First-principles data

## Pd7InAs2Te2 [I4/mmm]
r2SCAN meta-GGA results
density of states at the Fermi level: 0.28 per eV per atom

## LaPdAl4 [Cmcm]
r2SCAN meta-GGA results
density of states at the Fermi level: 0.33 per eV per atom